Relaxed structures from a DFT study of Y on Ga's site at the threading edge (a-type) dislocation in GaN (P63mc)

They can include metastable forms and reference structures, such as a clean host or a free molecule. Learned potentials proposed many of the starting structures, and made any amorphous part.

The defect in the dipole's cell (Ga339N340Y), relaxed in r2SCAN:
680
Lattice="27.1075 0 -0.0001 1.6682 27.6389 -0.0003 0 0 10.3674" pbc="T T T"
Ga 19.483 0.197 0
Ga 22.837 0.234 0
Ga 16.125 0.289 0
Ga 26.232 0.383 0
Ga 12.731 0.495 0.001
Ga 2.527 0.567 0
Ga 12.195 14.469 -0.001
Ga 10.744 17.322 -0.001
Ga 23.859 19.729 0
Ga 18.471 19.752 0.002
Ga 26.857 19.941 0
Ga 15.479 19.966 0.004
Ga 2.837 20.088 0.002
Ga 21.13 22.329 0.041
Ga 24.711 22.531 0.002
Ga 17.577 22.568 0.003
Ga 19.441 25.137 0.005
Ga 22.845 25.111 0.005
Ga 16.02 25.348 0.001
Ga 26.272 25.284 0.001
Ga 2.566 25.462 -0.001
Ga 5.921 25.622 0
Ga 12.649 25.565 0.001
Ga 21.172 19.182 0.128
N 18.026 8.427 1.946
N 21.158 8.382 1.946
N 24.296 8.431 1.945
N 14.931 8.561 1.946
N 27.401 8.573 1.944
N 3.316 8.795 1.935
N 11.912 8.774 1.938
N 6.133 9.191 1.886
N 9.094 9.169 1.89
N 19.626 11.174 1.937
N 22.693 11.173 1.937
N 16.586 11.305 1.939
N 25.738 11.304 1.938
N 1.623 11.534 1.936
N 13.598 11.524 1.939
N 4.558 11.823 1.922
N 10.666 11.81 1.923
N 7.617 11.935 1.918
N 21.159 13.918 1.926
N 18.145 14.032 1.931
N 24.177 14.02 1.929
N 15.177 14.285 1.938
N 27.146 14.28 1.936
N 3.017 14.521 1.933
N 12.202 14.511 1.937
N 6.068 14.648 1.934
N 9.157 14.65 1.931
N 19.677 16.715 1.914
N 22.645 16.697 1.911
N 16.755 17.039 1.937
N 25.566 17.02 1.934
N 1.452 17.244 1.938
N 13.763 17.252 1.937
N 4.509 17.381 1.936
N 7.608 17.43 1.945
N 10.713 17.386 1.946
N 21.17 19.481 1.92
N 18.426 19.779 1.932
N 23.897 19.755 1.928
N 15.432 19.978 1.943
N 26.886 19.951 1.938
N 2.871 20.089 1.945
N 12.336 20.103 1.948
N 6.028 20.162 1.948
N 19.483 0.173 1.967
N 22.835 0.206 1.966
N 16.128 0.26 1.968
N 26.23 0.347 1.963
N 2.53 0.524 1.964
N 12.73 0.455 1.967
N 9.319 0.648 1.97
N 5.939 0.674 1.969
N 17.843 2.92 1.962
N 21.154 2.892 1.961
N 24.481 2.95 1.96
N 14.503 3.036 1.964
N 0.746 3.087 1.961
N 11.1 3.235 1.968
N 4.166 3.273 1.967
N 7.635 3.445 1.981
N 19.529 5.626 1.956
N 22.786 5.633 1.955
N 16.267 5.698 1.958
N 26.066 5.718 1.956
N 12.965 5.847 1.963
N 2.284 5.876 1.96
N 5.702 6.148 1.972
N 9.56 6.118 1.974
N 21.134 22.317 2
N 17.571 22.542 1.968
N 24.718 22.504 1.966
N 14.195 22.75 1.957
N 28.111 22.7 1.956
N 4.323 22.836 1.952
N 7.615 22.9 1.956
N 10.891 22.872 1.959
N 19.444 25.113 1.976
N 22.843 25.087 1.975
N 26.273 25.249 1.965
N 16.02 25.317 1.967
N 2.568 25.428 1.96
N 12.636 25.517 1.966
N 5.934 25.572 1.963
N 9.282 25.603 1.959
N 9.193 20.175 2.137
Ga 19.492 2.023 2.592
Ga 16.152 2.11 2.592
Ga 22.826 2.053 2.591
Ga 26.195 2.184 2.592
Ga 12.766 2.3 2.595
Ga 2.49 2.363 2.594
Ga 5.925 2.533 2.597
Ga 9.337 2.508 2.597
Ga 21.158 4.733 2.59
Ga 17.881 4.762 2.591
Ga 24.444 4.789 2.59
Ga 0.658 4.921 2.59
Ga 14.582 4.877 2.591
Ga 4.054 5.11 2.595
Ga 11.206 5.075 2.596
Ga 7.644 5.311 2.634
Ga 16.432 7.536 2.593
Ga 19.578 7.465 2.592
Ga 22.742 7.472 2.591
Ga 25.897 7.554 2.591
Ga 1.898 7.698 2.592
Ga 13.332 7.675 2.593
Ga 4.909 7.909 2.591
Ga 10.319 7.885 2.594
Ga 21.159 10.213 2.591
Ga 18.069 10.261 2.592
Ga 24.253 10.264 2.591
Ga 15.022 10.401 2.591
Ga 27.307 10.411 2.59
Ga 3.193 10.634 2.587
Ga 12.03 10.617 2.588
Ga 6.111 10.979 2.586
Ga 9.113 10.964 2.587
Ga 19.623 12.995 2.588
Ga 22.694 12.993 2.587
Ga 16.591 13.138 2.588
Ga 25.733 13.134 2.587
Ga 1.604 13.377 2.585
Ga 13.617 13.369 2.588
Ga 4.574 13.633 2.59
Ga 10.644 13.625 2.59
Ga 7.613 13.735 2.589
Ga 21.157 15.72 2.582
Ga 24.192 15.835 2.582
Ga 18.129 15.85 2.583
Ga 15.19 16.131 2.586
Ga 27.134 16.123 2.585
Ga 3.018 16.349 2.588
Ga 12.204 16.342 2.589
Ga 6.067 16.469 2.588
Ga 9.15 16.471 2.584
Ga 19.715 18.522 2.569
Ga 22.611 18.499 2.567
Ga 16.86 18.884 2.59
Ga 25.461 18.861 2.587
Ga 1.366 19.078 2.59
Ga 13.849 19.089 2.587
Ga 4.465 19.21 2.586
Ga 10.761 19.209 2.644
Ga 7.597 19.251 2.644
Ga 19.221 21.496 2.578
Ga 23.063 21.46 2.577
Ga 15.81 21.785 2.582
Ga 26.488 21.751 2.579
Ga 2.703 21.913 2.584
Ga 12.507 21.936 2.579
Ga 5.982 21.998 2.578
Ga 9.244 22.026 2.645
Ga 21.139 24.185 2.59
Ga 24.601 24.334 2.588
Ga 17.682 24.376 2.589
Ga 28.018 24.526 2.588
Ga 14.28 24.584 2.589
Ga 4.282 24.669 2.588
Ga 7.613 24.743 2.587
Ga 10.938 24.715 2.587
Ga 22.83 26.948 2.591
Ga 19.46 26.975 2.591
Ga 26.23 27.088 2.591
Ga 16.058 27.162 2.592
Ga 2.531 27.262 2.591
Ga 5.928 27.416 2.592
Ga 12.658 27.363 2.593
Ga 9.291 27.451 2.591
Ga 7.607 8.452 2.717
N 21.159 4.748 4.548
N 17.884 4.776 4.549
N 24.442 4.808 4.547
N 0.652 4.943 4.549
N 16.439 7.532 4.537
N 19.58 7.466 4.538
N 22.74 7.474 4.538
N 25.889 7.552 4.535
N 1.878 7.688 4.53
N 13.351 7.662 4.533
N 4.872 7.883 4.52
N 10.352 7.858 4.523
N 7.604 8.156 4.51
N 18.064 10.248 4.532
N 21.159 10.205 4.532
N 24.257 10.254 4.531
N 15.015 10.381 4.532
N 27.314 10.393 4.53
N 3.201 10.615 4.526
N 12.021 10.596 4.529
N 6.126 10.938 4.503
N 9.097 10.92 4.506
N 19.615 12.979 4.524
N 22.7 12.978 4.524
N 16.574 13.115 4.527
N 25.75 13.113 4.525
N 13.601 13.345 4.53
N 1.62 13.355 4.528
N 4.589 13.611 4.521
N 10.629 13.6 4.523
N 7.612 13.714 4.518
N 21.156 15.695 4.509
N 18.109 15.821 4.515
N 24.211 15.807 4.513
N 15.179 16.107 4.53
N 27.144 16.101 4.528
N 3.028 16.331 4.529
N 12.194 16.323 4.528
N 6.07 16.455 4.525
N 9.146 16.455 4.522
N 22.639 18.442 4.479
N 19.681 18.464 4.482
N 25.452 18.84 4.526
N 16.867 18.861 4.53
N 1.362 19.064 4.535
N 13.853 19.073 4.534
N 4.464 19.204 4.533
N 2.699 21.924 4.548
N 12.515 21.945 4.541
N 5.978 22.011 4.538
N 10.937 24.735 4.549
N 7.614 24.763 4.548
N 19.492 2.045 4.556
N 16.15 2.134 4.556
N 22.828 2.078 4.554
N 26.196 2.216 4.553
N 12.762 2.33 4.559
N 2.492 2.396 4.557
N 9.334 2.532 4.568
N 5.927 2.558 4.567
N 14.587 4.895 4.551
N 4.048 5.137 4.558
N 11.21 5.1 4.56
N 7.64 5.323 4.593
N 7.6 19.249 4.59
N 10.759 19.204 4.59
N 19.218 21.519 4.565
N 23.066 21.489 4.563
N 15.816 21.793 4.554
N 26.481 21.763 4.552
N 9.245 22.033 4.6
N 21.139 24.195 4.573
N 17.68 24.407 4.56
N 24.601 24.368 4.558
N 14.279 24.609 4.555
N 28.018 24.557 4.552
N 4.283 24.695 4.551
N 19.458 26.997 4.562
N 22.831 26.971 4.561
N 26.233 27.122 4.555
N 16.054 27.193 4.558
N 2.534 27.297 4.554
N 5.931 27.444 4.557
N 12.653 27.391 4.559
N 9.291 27.475 4.558
Ga 19.483 0.197 5.184
Ga 22.838 0.234 5.183
Ga 16.124 0.287 5.184
Ga 26.233 0.382 5.183
Ga 12.725 0.486 5.184
Ga 2.533 0.558 5.183
Ga 5.94 0.697 5.183
Ga 9.317 0.671 5.183
Ga 17.842 2.94 5.182
Ga 21.155 2.912 5.182
Ga 24.483 2.975 5.181
Ga 0.746 3.117 5.18
Ga 14.502 3.061 5.181
Ga 4.166 3.308 5.18
Ga 11.097 3.266 5.181
Ga 7.634 3.457 5.182
Ga 19.531 5.635 5.18
Ga 22.786 5.644 5.179
Ga 16.271 5.706 5.178
Ga 26.062 5.73 5.176
Ga 2.277 5.889 5.171
Ga 12.971 5.857 5.173
Ga 9.558 6.142 5.17
Ga 5.704 6.178 5.169
Ga 18.027 8.419 5.182
Ga 21.159 8.378 5.181
Ga 24.295 8.425 5.18
Ga 14.934 8.546 5.182
Ga 27.398 8.56 5.18
Ga 3.307 8.774 5.178
Ga 11.92 8.751 5.181
Ga 6.162 9.136 5.157
Ga 9.061 9.112 5.16
Ga 19.621 11.16 5.182
Ga 22.697 11.16 5.181
Ga 16.576 11.286 5.182
Ga 25.748 11.286 5.18
Ga 1.633 11.513 5.177
Ga 13.587 11.501 5.179
Ga 4.577 11.796 5.174
Ga 10.645 11.782 5.175
Ga 7.615 11.911 5.173
Ga 21.158 13.896 5.18
Ga 18.129 14.007 5.181
Ga 24.192 13.997 5.18
Ga 15.161 14.261 5.178
Ga 27.163 14.258 5.177
Ga 3.034 14.5 5.179
Ga 12.186 14.49 5.179
Ga 6.073 14.635 5.178
Ga 9.149 14.635 5.18
Ga 19.661 16.67 5.179
Ga 22.659 16.654 5.178
Ga 16.746 17.016 5.179
Ga 25.574 17 5.178
Ga 1.459 17.225 5.181
Ga 13.755 17.233 5.183
Ga 4.514 17.371 5.182
Ga 7.608 17.403 5.183
Ga 10.707 17.355 5.184
Ga 23.861 19.728 5.183
Ga 18.459 19.751 5.185
Ga 26.867 19.941 5.183
Ga 15.45 19.963 5.183
Ga 2.864 20.086 5.181
Ga 12.362 20.108 5.186
Ga 6.008 20.174 5.183
Ga 9.195 20.176 5.211
Ga 21.13 22.328 5.225
Ga 24.713 22.53 5.186
Ga 17.574 22.566 5.187
Ga 28.106 22.722 5.181
Ga 14.2 22.767 5.181
Ga 4.321 22.854 5.18
Ga 7.597 22.924 5.181
Ga 10.912 22.895 5.181
Ga 19.44 25.136 5.189
Ga 22.845 25.111 5.188
Ga 16.017 25.347 5.185
Ga 26.274 25.283 5.185
Ga 2.569 25.46 5.183
Ga 12.632 25.541 5.181
Ga 5.938 25.597 5.18
Ga 9.282 25.624 5.183
Ga 21.167 19.184 5.309
N 22.835 0.206 7.149
N 26.23 0.347 7.146
N 2.529 0.526 7.146
N 12.731 0.457 7.15
N 17.843 2.92 7.145
N 21.154 2.892 7.144
N 14.504 3.037 7.147
N 24.481 2.95 7.144
N 0.745 3.087 7.144
N 19.529 5.627 7.139
N 22.786 5.633 7.139
N 16.267 5.698 7.141
N 26.065 5.718 7.14
N 12.965 5.847 7.146
N 2.284 5.876 7.144
N 18.026 8.427 7.13
N 21.158 8.382 7.13
N 24.296 8.431 7.129
N 14.931 8.56 7.129
N 27.401 8.573 7.127
N 3.315 8.795 7.118
N 11.913 8.773 7.122
N 6.133 9.191 7.07
N 9.094 9.169 7.073
N 19.626 11.174 7.121
N 22.693 11.173 7.121
N 16.586 11.305 7.123
N 25.738 11.304 7.121
N 1.623 11.534 7.12
N 13.598 11.523 7.121
N 4.557 11.822 7.104
N 10.666 11.809 7.107
N 7.616 11.934 7.101
N 21.159 13.918 7.109
N 18.145 14.032 7.114
N 24.176 14.02 7.112
N 15.177 14.285 7.122
N 27.146 14.28 7.12
N 3.017 14.521 7.117
N 12.204 14.509 7.116
N 6.066 14.645 7.113
N 9.157 14.647 7.118
N 19.677 16.715 7.098
N 22.645 16.697 7.095
N 16.756 17.039 7.12
N 25.565 17.02 7.118
N 1.451 17.244 7.121
N 13.762 17.253 7.126
N 4.51 17.382 7.124
N 7.608 17.4 7.113
N 10.711 17.357 7.114
N 21.17 19.482 7.101
N 18.428 19.78 7.114
N 23.897 19.755 7.112
N 15.436 19.978 7.122
N 26.885 19.952 7.121
N 2.868 20.089 7.124
N 12.362 20.116 7.121
N 6.001 20.176 7.119
N 24.717 22.504 7.149
N 28.11 22.7 7.14
N 4.32 22.837 7.139
N 14.198 22.751 7.143
N 7.587 22.916 7.127
N 10.919 22.888 7.128
N 26.272 25.25 7.148
N 2.566 25.429 7.144
N 12.638 25.521 7.144
N 5.932 25.577 7.142
N 9.282 25.602 7.148
N 19.483 0.173 7.151
N 16.129 0.261 7.151
N 9.319 0.648 7.154
N 5.939 0.675 7.153
N 11.1 3.235 7.152
N 4.166 3.273 7.15
N 7.635 3.446 7.165
N 5.702 6.148 7.155
N 9.56 6.118 7.157
N 9.192 20.179 7.205
N 21.134 22.317 7.184
N 17.573 22.542 7.151
N 19.444 25.113 7.159
N 22.843 25.087 7.158
N 16.021 25.318 7.15
Ga 22.61 18.499 7.749
Ga 7.56 19.228 7.735
Ga 10.795 19.186 7.737
Ga 9.245 22.08 7.729
Ga 19.492 2.024 7.775
Ga 16.152 2.11 7.775
Ga 22.826 2.053 7.775
Ga 26.195 2.184 7.775
Ga 12.767 2.301 7.778
Ga 2.489 2.364 7.777
Ga 5.925 2.534 7.781
Ga 9.337 2.509 7.781
Ga 21.158 4.733 7.774
Ga 17.881 4.762 7.774
Ga 24.444 4.789 7.774
Ga 0.658 4.921 7.774
Ga 14.582 4.877 7.775
Ga 4.053 5.111 7.778
Ga 11.206 5.075 7.78
Ga 7.644 5.311 7.818
Ga 16.432 7.536 7.776
Ga 19.578 7.465 7.775
Ga 22.742 7.472 7.775
Ga 25.897 7.554 7.775
Ga 1.898 7.698 7.775
Ga 13.332 7.674 7.777
Ga 4.909 7.908 7.775
Ga 10.319 7.885 7.777
Ga 21.159 10.213 7.774
Ga 18.069 10.261 7.775
Ga 24.253 10.264 7.774
Ga 15.023 10.4 7.775
Ga 27.307 10.411 7.774
Ga 3.192 10.634 7.769
Ga 12.031 10.617 7.771
Ga 6.111 10.978 7.769
Ga 9.113 10.963 7.77
Ga 19.623 12.995 7.771
Ga 22.694 12.993 7.771
Ga 16.591 13.138 7.772
Ga 25.733 13.134 7.771
Ga 1.603 13.377 7.769
Ga 13.618 13.367 7.769
Ga 4.573 13.631 7.771
Ga 10.646 13.623 7.772
Ga 7.611 13.733 7.771
Ga 21.157 15.72 7.765
Ga 24.191 15.835 7.766
Ga 18.13 15.85 7.767
Ga 15.192 16.131 7.77
Ga 27.133 16.123 7.769
Ga 3.016 16.348 7.772
Ga 12.206 16.336 7.775
Ga 6.064 16.461 7.775
Ga 9.15 16.466 7.778
Ga 19.716 18.522 7.752
Ga 16.862 18.885 7.772
Ga 25.46 18.861 7.77
Ga 1.363 19.078 7.771
Ga 13.857 19.091 7.777
Ga 4.456 19.212 7.774
Ga 19.223 21.496 7.76
Ga 23.062 21.459 7.759
Ga 15.812 21.784 7.763
Ga 26.487 21.751 7.762
Ga 2.7 21.912 7.766
Ga 12.512 21.939 7.771
Ga 5.978 22.001 7.772
Ga 21.14 24.185 7.774
Ga 24.601 24.334 7.771
Ga 17.683 24.377 7.772
Ga 28.017 24.527 7.771
Ga 14.282 24.587 7.771
Ga 4.281 24.672 7.77
Ga 10.945 24.722 7.774
Ga 7.606 24.75 7.773
Ga 22.83 26.948 7.775
Ga 19.46 26.975 7.775
Ga 26.23 27.088 7.774
Ga 16.059 27.163 7.775
Ga 2.53 27.264 7.775
Ga 5.925 27.419 7.774
Ga 12.661 27.366 7.775
Ga 9.291 27.453 7.774
Ga 7.607 8.452 7.9
N 7.413 19.132 9.648
N 9.251 22.285 9.649
N 19.492 2.045 9.739
N 16.151 2.135 9.74
N 22.828 2.078 9.737
N 26.195 2.217 9.736
N 12.766 2.337 9.742
N 2.488 2.403 9.74
N 21.159 4.748 9.731
N 17.884 4.777 9.733
N 24.442 4.808 9.731
N 0.65 4.945 9.732
N 14.588 4.896 9.735
N 4.047 5.138 9.742
N 11.211 5.101 9.744
N 16.441 7.531 9.721
N 19.58 7.466 9.722
N 22.74 7.474 9.721
N 25.888 7.552 9.719
N 1.877 7.687 9.714
N 13.351 7.662 9.717
N 4.872 7.882 9.704
N 10.353 7.858 9.707
N 7.604 8.154 9.692
N 18.065 10.248 9.716
N 21.159 10.205 9.716
N 24.257 10.253 9.715
N 15.017 10.378 9.715
N 27.313 10.392 9.714
N 3.198 10.611 9.709
N 12.022 10.594 9.712
N 6.125 10.935 9.687
N 9.097 10.916 9.689
N 19.617 12.978 9.708
N 22.7 12.977 9.707
N 16.577 13.113 9.71
N 25.749 13.112 9.709
N 13.609 13.334 9.712
N 1.616 13.353 9.711
N 4.579 13.597 9.703
N 10.63 13.594 9.706
N 7.611 13.708 9.701
N 21.157 15.694 9.693
N 18.114 15.82 9.699
N 24.21 15.806 9.696
N 15.191 16.103 9.713
N 27.139 16.099 9.711
N 3.017 16.325 9.712
N 12.219 16.284 9.715
N 6.042 16.413 9.712
N 9.146 16.455 9.721
N 22.641 18.441 9.661
N 19.69 18.463 9.665
N 25.447 18.839 9.709
N 16.886 18.86 9.712
N 1.345 19.062 9.718
N 10.936 19.086 9.652
N 13.905 19.069 9.722
N 4.413 19.2 9.72
N 19.222 21.521 9.749
N 23.065 21.489 9.747
N 15.822 21.796 9.737
N 26.479 21.764 9.735
N 2.695 21.927 9.731
N 12.51 21.945 9.739
N 5.987 22.008 9.736
N 17.682 24.409 9.743
N 24.6 24.369 9.742
N 14.283 24.613 9.738
N 28.016 24.559 9.736
N 4.28 24.698 9.735
N 7.589 24.818 9.734
N 10.965 24.789 9.736
N 19.459 26.998 9.746
N 22.831 26.971 9.745
N 26.232 27.123 9.739
N 16.056 27.195 9.742
N 2.532 27.3 9.738
N 12.663 27.409 9.741
N 5.921 27.463 9.739
N 9.291 27.489 9.74
N 9.335 2.537 9.751
N 5.926 2.563 9.751
N 7.64 5.324 9.776
N 21.139 24.196 9.756
Ga 6.162 9.134 10.341
Ga 9.06 9.11 10.344
Y 9.188 20.201 10.307
Ga 5.938 0.704 10.366
Ga 9.32 0.677 10.366
Ga 17.843 2.94 10.366
Ga 21.155 2.912 10.365
Ga 24.482 2.976 10.364
Ga 0.743 3.12 10.364
Ga 14.504 3.064 10.365
Ga 4.165 3.31 10.364
Ga 11.099 3.268 10.365
Ga 7.634 3.459 10.366
Ga 19.531 5.635 10.363
Ga 22.786 5.644 10.363
Ga 16.273 5.706 10.362
Ga 26.061 5.731 10.36
Ga 2.276 5.889 10.355
Ga 12.972 5.857 10.357
Ga 9.558 6.142 10.354
Ga 5.704 6.178 10.352
Ga 18.027 8.419 10.365
Ga 21.159 8.377 10.365
Ga 24.295 8.425 10.364
Ga 14.935 8.544 10.366
Ga 27.397 8.559 10.364
Ga 11.92 8.749 10.364
Ga 3.306 8.772 10.362
Ga 19.622 11.16 10.366
Ga 22.697 11.159 10.365
Ga 16.577 11.285 10.365
Ga 25.747 11.286 10.364
Ga 1.632 11.511 10.361
Ga 13.59 11.495 10.363
Ga 4.573 11.788 10.358
Ga 10.645 11.777 10.359
Ga 7.616 11.906 10.357
Ga 21.159 13.896 10.364
Ga 18.131 14.006 10.364
Ga 24.191 13.996 10.364
Ga 15.164 14.258 10.361
Ga 27.16 14.257 10.361
Ga 3.03 14.496 10.362
Ga 6.063 14.61 10.366
Ga 9.149 14.627 10.363
Ga 19.664 16.669 10.362
Ga 22.66 16.653 10.361
Ga 16.752 17.017 10.362
Ga 25.572 17 10.361
Ga 1.453 17.225 10.365
Ga 13.766 17.227 10.362
Ga 4.502 17.364 10.361
Ga 7.567 17.368 10.364
Ga 5.96 20.149 10.362
Ga 12.408 20.084 10.364
Ga 28.103 22.724 10.365
Ga 14.204 22.77 10.365
Ga 4.318 22.857 10.363
Ga 7.594 22.989 10.359
Ga 10.919 22.958 10.36
Ga 9.283 25.64 10.361
